Computed values

Crystal; Symmetry; Case; Functional; Remark; Result
RhSi; P213; 0.2 at.% excess Rh; r²SCAN + transition-state theory with r²SCAN vibrations; "this method missed its lab check on diffusion in compounds; a lower path may exist"; "Ea of the net-transport (non-tracer) diffusivity of Rh at 300 °C 0.72 eV; log₁₀(D / cm² s⁻¹) for net Rh transport at 100 °C (non-tracer) -18.6; log₁₀(D / cm² s⁻¹) for net Rh transport at 300 °C (non-tracer) -14.7; log₁₀(D / cm² s⁻¹) for net Rh transport at 400 °C (non-tracer) -13.8; diffusion prefactor D0 for net transport of rhodium, not tracer 5e-09 cm²/s; activation volume for net-transport (non-tracer) diffusion of Rh -0.21 atomic volumes"
reaction Al(C2H5)2(Cp)* → Al(C2H5)(Cp)* + C2H5* on Al-terminated θ-CuAl2(001); -; -; RPBE//rev-vdW-DF2; the reactant is unbound in this method, so this means little; reaction barrier measured from the adsorbed reactant 0.12 eV
gaseous SiH2(NSi2H6)⁻; -; singlet, anion of: (disilylamido)dihydridosilicon; ωB97X-D3(BJ); -; zero-point vibrational energy 1.943 eV
OH/H-terminated GaAs(110) (one OH on each top-layer Ga, one H on each top-layer As); -; -; HSE06 ΔSCF on r²SCAN+rVV10 geometries; "its lab check passed, but had no case like this; the surface is metastable, as it has a lower form; its calibration, in a metal, may not carry over"; "Ga 2p3/2 binding energy (interior line, about 5 Å deep, referenced to the vacuum level, calibrated to one measured line) 1121.91 eV; As 3d5/2 binding energy (interior line, about 5 Å deep, referenced to the vacuum level, calibrated to one measured line) 45.90 eV"
am-InGaZnO4; -; "In atom (neighbours O at 2.15, 2.17, 2.18, 2.21, 2.23 and 2.24 Å; nearest metal Zn at 3.07 Å; 6.02 Å from the defect) at an O vacancy holding one H (charge 0; as H on metal; the missing O was bonded to 2 In, 1 Ga and 1 Zn; nearest metals Ga at 2.1 Å, In at 2.2 Å, Zn at 2.3 Å, In at 2.3 Å and Zn at 3.3 Å)"; HSE06 on r²SCAN geometries; "a learned potential made the glass; the structure isn't a minimum in HSE06; it may ionize in a larger cell; this form is never the stable one in HSE06"; "local s spin magnetization inside the PAW sphere 0.003 electrons; atomic p spin population (PAW sphere) 0.001 electrons; d component of the site-projected spin magnetisation (PAW sphere) 0.000 electrons"
SiH3(NMe2) adsorbed on dried amorphous SiO2, with strained, exposed Si and 1.4 free OH per nm²; -; coverage 0.69 per nm², intact; HSE06-D3//r²SCAN+rVV10; "the same calculation in r2SCAN+rVV10 missed its lab check; one small patch, and a learned potential made the glass; the surface is metastable, as it has a lower form; at best metastable, as a reacted form is lower in r2SCAN+rVV10"; adsorption energy (negative if bound) -1.78 eV
polar orthorhombic (Pca21) HfO2 with Ca on 6.25% of the cation sites and compensating vacancies on 3.12% of the O sites; -; (001) film, εxx = εyy = -2%, single SQS cell (Hf30Ca2O62); r²SCAN+rVV10; not checked against measurements; "a-axis length 5.136 Å; b-axis lattice parameter 4.922 Å; unit-cell parameter c 5.154 Å"
Ga2O3 (gallium(III) oxide); C2/m, #12; (100) cleavage, β-Ga2O3 structure, b < c < a, β = 104°, cleaved between atomic layers 1.83 Å apart, both surfaces O-terminated; r2SCAN; -; "traction at a rigid opening displacement of 1.05 Å 8.24 GPa; traction at a rigid opening displacement of 1.4 Å 4.90 GPa; traction at a rigid opening displacement of 1.9 Å 2.30 GPa; traction at a rigid opening displacement of 2.6 Å 0.22 GPa; traction at a rigid opening displacement of 3.6 Å 0.20 GPa"
the gas-phase reaction Sc(hfac)3 → Sc(hfac)2 + hfac; -; hfac: hexafluoroacetylacetonato; r²SCAN-D4//PBE0-D3(BJ); "not checked against measurements; the functionals disagree widely; the program warned about an electronic state"; enthalpy of bond dissociation at 298 K 410.2 kJ mol⁻¹
the gas-phase reaction MgF → Mg + F; -; -; ωB97M-V//PBE0-D3(BJ); not checked against measurements; "enthalpy of bond dissociation at 298 K 414.6 kJ mol⁻¹; ΔG (298 K, 1 bar) 389 kJ mol⁻¹; ΔG (500 K, 1 bar) 371 kJ mol⁻¹; ΔG (700 K, 1 bar) 352 kJ mol⁻¹"
the reaction H2O* + Cl* → HCl* + OH* on Cu(111); -; -; rev-vdW-DF2; -; "oxygen-hydrogen distance in the activated complex (bond being broken) 2.22 Å; length of the forming H-Cl bond in the transition state 1.31 Å; magnitude of the TS imaginary frequency with the slab atoms held fixed 199 cm-1; Q_ads^TS (Bader, net) -0.63 e; zero-point energy correction to the forward activation energy -0.12 eV"
gaseous TiCl4⁺; -; doublet, cation of: titanium tetrachloride; ωB97X-D3(BJ); -; "Ti partial atomic charge (Hirshfeld) 0.57 e; lowest Cl Hirshfeld atomic charge 0.05 e; max. Hirshfeld charge on one Cl atom 0.17 e; Hirshfeld spin density on Ti -0.03; least positive Hirshfeld spin population of any chlorine atom 0.01; maximum Hirshfeld spin population on a single Cl atom 0.51"
the reaction CH3CH2OH* → CH3CHOH* + H* on Mo(110) precovered with 10.7 F per nm²; -; 1.12 nm² cell; optB88-vdW//rev-vdW-DF2; "the same calculation in rev-vdW-DF2 missed its lab check on clean surfaces' barriers; the layer rearranges into a higher form than its reference, and a lower one may exist; the layer has a lower arrangement that the search missed; the barrier may be too high, as the path starts above the reactants' lowest state"; activation energy of the reverse reaction from the separately adsorbed products 1.00 eV
reaction [Pt(NH3)(H2O)3]²⁺ + NH3 ⇌ [Pt(NH3)2(H2O)2]²⁺ + H2O in aqueous solution; -; -; PBE0-D3(BJ)/SMD//B3LYP-D4 with no outer waters; "the same calculation in ωB97M-V/SMD missed its lab check; the method's mean absolute error on like measurements is 8.8 log units"; log₁₀ K_bind (25 °C) 16.8
amorphous Ga-Zn oxide (Ga:Zn = 1:5); -; "O atom (bonded to 1 Ga and 2 Zn; 3.94 Å from the defect) at an O vacancy holding one H (charge +1; as H on metal; the missing O was bonded to 1 Ga and 2 Zn; nearest metals Ga at 1.9 Å, Zn at 2.0 Å, Zn at 2.6 Å, Zn at 2.8 Å and Zn at 2.9 Å)"; r2SCAN; "such values missed their lab check; a learned potential made the glass; includes a lasting rearrangement of the glass"; "NQCC C_Q for ¹⁷O 4.83 MHz; EFG tensor asymmetry 0.37"
monoclinic HfO2; P21/c; Cu on Hf's site, net spin 1 μB at charge -2 and 0 μB at charge -3; HSE06; "the host also self-traps holes; such barriers missed their lab check, and real ones can be far lower"; hole capture barrier from Marcus theory (initial charge state -3) 2.41 eV
interstitial O at the coincidence interface of C54 TiSi2(001) with Ru(0001); -; 1 solute atom per 0.79 nm², 1:3 surface cell match, 29.9° rotation, Ru strained by 2% and 1.4%, a < b < c setting; r2SCAN; "not checked against measurements; an idealized interface, with no sites tried inside the Ru; the conductor would break within itself first"; free-surface segregation energy from an interstitial site in bulk TiSi2 (negative if bound), solute on the TiSi2 fracture surface -2.88 eV
wurtzite aluminum nitride; -; O_N-Hf_Al pair, ground-state structure at each charge state q; HSE06; not checked against measurements; "(-1/0) thermodynamic transition level above the valence band edge 4.86 eV; pressure coefficient of ε(0/-1) − EV 6 meV/GPa; d(EC − ET)/dp, 0/-1 level 37 meV/GPa"
Lu-doped wurtzite AlN with Lu on 4.17% of cation sites; -; zero pressure, one Al46Lu2N48 SQS, single-domain state; r2SCAN; not checked against measurements; "stress-form piezoelectric constant (e33) 1.53 C/m²; stress-form piezoelectric constant (e31) -0.59 C/m²; stress-form piezoelectric constant (e15) -0.31 C/m²; e31,f piezoelectric coefficient of a substrate-clamped film -1.07 C/m²"
gaseous AlH2(MeCp); -; 10 Pa in 100 Pa of N2; unimolecular rate theory on ωB97M-V//PBE0-D3(BJ); this method missed its lab check on main-group rates; "log₁₀ k_uni,tot (s⁻¹), upper bound for one-step decomposition at T = 100 °C -15.3; log₁₀ k_uni,tot (s⁻¹), upper bound for one-step decomposition at T = 200 °C -9.3; log₁₀ k_uni,tot (s⁻¹), upper bound for one-step decomposition at T = 300 °C -5.3; log₁₀ k_uni,tot (s⁻¹), upper bound for one-step decomposition at T = 400 °C -2.6; temperature for an upper-limit total one-step unimolecular decomposition rate of 0.01 s⁻¹ 425 °C"
Ge-Si oxidation reaction of Ge(OH)2F-SiH3 (a molecular model of SiGe) with aqueous peroxyacetic acid; -; 1 M etchant, +3 explicit H2O, multi-step oxidation; ωB97M-V/SMD//B3LYP-D4; "this method missed its lab check; the change with temperature is unreliable; a lower path may exist; ωB97M-V's barriers for Ge and SiGe are far above those from measured etch rates"; "overall free-energy barrier ΔG‡ (80 °C, largest climb from the reactants or any earlier minimum) 86.9 kJ mol⁻¹; log10 of the Eyring rate constant per bond (s⁻¹) at 80 °C and 1 M etchant 0.0"
amorphous Al2O3 with 7.2 F per nm²; -; O atom (bonded to C, and to Al of the surface) of intact adsorbed acetylacetone (enol), coverage 0.90 per nm²; r²SCAN+rVV10; "one small patch, and a learned potential made the glass; the surface is metastable, as it has a lower form"; "length of the O–C bond 1.28 Å; adsorbate–surface O–Al bond length 1.81 Å; height above the topmost non-hydrogen atom of the adsorbate-free surface 0.2 Å"
initially bare Si(100), with buckled dimers (p(2×2)), then modified (added HF: 5.1 per nm²); -; recoil ejection of SiF2 from the surface, kick along the outward normal to the group SiF2 as a whole, which has 2 Si-Si bonds to the surface and whose Si lies 1.37 Å below the highest atom, 1.18 nm² cell at 0 K; r²SCAN+rVV10 on r²SCAN geometries; the same calculation in r2SCAN missed its lab check on differences between elements' cohesive energies; rigid separation energy of neutral SiF2 from the surface (no atoms relaxed) 3.83 eV
gas-phase ion-pair formation e⁻ + n-C6H14 → CH3CH2CH2CH2CH2⁺ (rearranged) + CH3⁻ + e⁻; -; parent molecule: hexane; B2GP-PLYP-D3(BJ)//ωB97X-D3(BJ); not checked against measurements; thermochemical onset at 0 K 10.64 eV